Within optPBE-vdW, Lu-site Ba (site 2 of 3) in La2Lu3O9Y (#156) (1 in 9) is found to have a net spin moment of the cell of 1 μB and a largest spin moment on one atom of 0.138 μB.
An ultrathin sheet of beryllium selenide was studied in hybrid DFT (HSE06), where its ionization potential equals 6.3 eV.
Within hybrid DFT (HSE06), the (101) surface of YMn2Ga4 (I4/mmm) (8.0 Å film) is found to have a theoretical band gap of 0.0 eV.
Within MACE-MPA-0 (machine-learned potential), a neutral Zr vacancy in Zr4TaN4 (I4/m) (36-atom cell, from the pure elements) is found to have a formation energy of 3.0 eV.
HfPd2Pt (#123) was studied in DFT (LDA), where its density of states within about 0.4 eV of the Fermi level equals 0.354 states/eV per atom.
Within DFT-PBEsol, the (110) surface of half-Heusler MgPdSb (F-43m) (19.9 Å film) is found to have a work function of 4.4 eV.
A neutral missing Ga atom (site 3 of 4) in Ga6N5P (#146) (24-atom cell, from the pure elements) was studied in DFT (r2SCAN), where its formation energy equals 4.6 eV.
AuEuGeZn2 (#42) was studied in DFT-PBEsol, where its longitudinal speed of sound in a polycrystal equals 3.717 km/s, its transverse speed of sound in a polycrystal equals 1.952 km/s and its elastic Debye temperature equals 242.6 K.
P-site B in BaIrP (#198) (1 in 8) was studied in DFT (r2SCAN), where its substitution energy equals 2.9 eV.
Ga-site Ge in Al4AsGa2Sb5 (#25) (1 in 8) was studied in DFT (LDA) (remark: doubtful), where its net spin moment of the cell equals 0.000 μB and its largest spin moment on one atom equals 0.000 μB.
A neutral Li interstitial in CdHg2MgSe4 (#156) (32-atom cell, from the pure elements) was studied in DFT-PBEsol, where its formation energy equals -0.8 eV.
Within DFT (r2SCAN), C-site Sb in magnesium cyanamide (#166) (1 in 8) is found to have a net spin moment of the cell of 1 μB and a largest spin moment on one atom of 0.233 μB.
Within hybrid DFT (HSE06), a sheet of PtSnNb2S8 is found to have a density of states within about 0.4 eV of the Fermi level of 0.231 states/eV per atom.
Si substituting for Al in Ta3Ru4Al (P4/mmm) (1 in 4) was studied in hybrid DFT (HSE06), where its substitution energy equals 0.6 eV.
Zn-site Ga in In2TiZn (#123) (1 in 8) was studied in optB88-vdW, where its density of states within about 0.4 eV of the Fermi level equals 0.451 states/eV per atom.
Within DFT-PBEsol, a substitutional Re impurity in hcp nickel (1 in 36) is found to have a density of states within about 0.4 eV of the Fermi level of 1.631 states/eV per atom, a spin polarisation near the Fermi level of -54.47 % and a largest spin moment on one atom of 0.657 μB.